Computed values

With r2SCAN, we obtain for BaAu$_2$GaSi (Cmme, No. 67) a density of states within about 0.4 eV of the Fermi level of 0.472 states/eV per atom.
Calculations on a neutral Nb monovacancy (site 1 of 2) in NbC (P6$_3$/mmc, No. 194) (periodic cell with 48 atoms) with r2SCAN yield a density of states within about 0.4 eV of the Fermi level of 0.327 states/eV per atom.
Calculations on a neutral P monovacancy in Nb$_4$ZnC$_2$P (P$\bar{6}$m2, No. 187) (periodic cell with 32 atoms) with HSE06 yield a density of states within about 0.4 eV of the Fermi level of 0.297 states/eV per atom.
With HSE03, we obtain for a Cd atom occupying a Mg lattice site in Mg$_3$Pd$_2$Ag$_3$ (P$\bar{6}$2m, No. 189) (substitution level 1/9) a density of states within about 0.4 eV of the Fermi level of 0.291 states/eV per atom.
Calculations on SrCa3Zn (Cm) with HSE03 yield a density of states within about 0.4 eV of the Fermi level of 0.927 states/eV per atom.
Calculations on Pd4Se3S5 (P3m1) with r2SCAN yield a density of states within about 0.4 eV of the Fermi level of 0.330 states/eV per atom.
With PBEsol, we obtain for Sb substituting for Ta in Ba2TaRuO6 (Fm-3m) (1 in 4) a density of states within about 0.4 eV of the Fermi level of 0.389 states/eV per atom, a spin polarisation near the Fermi level of -41.98 %, a net spin moment of the cell of 4.161 μB and a largest spin moment on one atom of 0.681 μB.
With optB86b-vdW, we obtain for a Zn atom occupying a Sn lattice site (site 3 of 3) in Mg$_6$Sn$_5$Bi (C2/m, No. 12) (substitution level 1/10) a density of states within about 0.4 eV of the Fermi level of 0.397 states/eV per atom.
With HSE03, we obtain for a Cl atom occupying a S lattice site in Sn$_3$Ge$_2$S$_2$Se$_8$ (P$\bar{3}$m1, No. 164) (substitution level 1/6) a density of states within about 0.4 eV of the Fermi level of 0.254 states/eV per atom.
Calculations on a Sn atom occupying a Fe lattice site in cubic SrFeO$_3$ (substitution level 1/7) with r²SCAN+rVV10 yield a density of states within about 0.4 eV of the Fermi level of 0.122 states/eV per atom, a spin polarisation near the Fermi level of 17.53 %, a net spin moment of the cell of 24 μB and a largest spin moment on one atom of 3.305 μB.
With HSE06, we obtain for BaLa$_2$Pt (R$\bar{3}$m, No. 166) a density of states within about 0.4 eV of the Fermi level of 1.282 states/eV per atom.
With PBEsol, we obtain for a Br atom occupying a Se lattice site in CuIn$_2$S$_2$Se$_2$ (C2, No. 5) (substitution level 1/10) a density of states within about 0.4 eV of the Fermi level of 0.553 states/eV per atom.
Calculations on a neutral Zr monovacancy (next to 6 Al, 7 Au and 1 Ni) in Zr$_2$NiAu$_3$Al$_2$ (P3m1, No. 156) (periodic cell with 32 atoms) with LDA yield a density of states within about 0.4 eV of the Fermi level of 0.491 states/eV per atom.
With HISS, we obtain for V$_2$WSi$_2$ (P4/mbm, No. 127) a density of states within about 0.4 eV of the Fermi level of 0.396 states/eV per atom.
Calculations on a Ge atom occupying a Si lattice site (6-fold site) in Ni$_3$Si$_4$ (R$\bar{3}$m, No. 166) (substitution level 1/16) with r2SCAN yield a density of states within about 0.4 eV of the Fermi level of 0.300 states/eV per atom.
With BEEF-vdW, we obtain for a Pb atom occupying a Hf lattice site (site 1 of 2) in Hf$_2$TaNb$_3$N$_6$ (P3m1, No. 156) (substitution level 1/8) (remark: doubtful: the average over energy may be far from the value at the Fermi level itself, and can even change the other way) a density of states within about 0.4 eV of the Fermi level of 0.296 states/eV per atom.
Calculations on AlNb$_2$C (Cm, No. 8) with WC (remark: doubtful: the average over energy may be far from the value at the Fermi level itself, and can even change the other way) yield a density of states within about 0.4 eV of the Fermi level of 0.353 states/eV per atom.
Calculations on a neutral Ti-on-Mo antisite in Ti3Mo2Al (P4/mmm) (24-atom cell) with vdW-DF3-opt1 yield a density of states within about 0.4 eV of the Fermi level of 1.022 states/eV per atom.
Calculations on a Ge atom occupying an In lattice site in BaMgPt$_2$In (I$\bar{4}$m2, No. 119) (substitution level 1/5) with PBEsol yield a density of states within about 0.4 eV of the Fermi level of 0.476 states/eV per atom.
Calculations on a Ga atom occupying an Au lattice site (next to 6 Au, 6 La and 2 Sr) in SrLa$_5$Au$_6$ (C2/m, No. 12) (substitution level 1/18) with HSE06 yield a density of states within about 0.4 eV of the Fermi level of 0.588 states/eV per atom.
With HSEsol, we obtain for CaMnIn$_4$S$_8$ (R3m, No. 160) (remark: not the ground state) a density of states within about 0.4 eV of the Fermi level of 0.017 states/eV per atom and a largest spin moment on one atom of 4.517 μB.
Calculations on an Y atom occupying a Sr lattice site (next to 10 Ca and 2 Sr) in Sr$_3$Ca$_5$ (Cmmm, No. 65) (dopant: Y, 8.33%) with PBEsol yield a density of states within about 0.4 eV of the Fermi level of 1.334 states/eV per atom.
Calculations on a N atom occupying a C lattice site (site 4 of 6) in Sn$_2$Si$_5$C$_6$Ge (R3m, No. 160) (substitution level 1/18) with vdW-DF-cx yield a density of states within about 0.4 eV of the Fermi level of 0.125 states/eV per atom.
Calculations on an Au atom occupying a Cu lattice site in Ir$_7$Cu (Fm$\bar{3}$m, No. 225) (substitution level 1/4) with r2SCAN yield a density of states within about 0.4 eV of the Fermi level of 1.136 states/eV per atom.